Simulation summary

compound, system, functional, Bader charge of the reacting Cu atom at the transition state [e], Bader charge of the reacting C atom at the transition state [e], Bader charge of the reacting H atom at the transition state [e]
bare Cu(111), "reaction Hf(NMe2)4 → C8H23HfN4* + H* (by C-H scission; Hf(NMe2)4 = tetrakis(dimethylamido)hafnium) at a full inhibitor layer of butylamine (bound by BuNH2 → C4H10N* + ½ H2; 6.1 per nm²), less one molecule per cell,, 1.48 nm² cell", r²SCAN+rVV10, 0.04, 0.50, -0.23